Calculations on TaSnPt2Te8 in P2/m (+1.5% biaxial strain in the (001) plane) with rev-vdW-DF2 yield a V/N of 28 A^3/atom.